zinc cadmium mercury oxide (ZnCdHgO3) (C2/m) by LDA (remark: doubtful: it includes the strain energy of another functional's geometry) → energy of mixing from Cd2HgO3 and Zn2HgO3 in the R-3m structure 33.91 meV/atom
Zn3CdHg2O6 (Cm) by BEEF-vdW → energy of mixing from Cd2HgO3 and Zn2HgO3 in the R-3m structure 15.10 meV/atom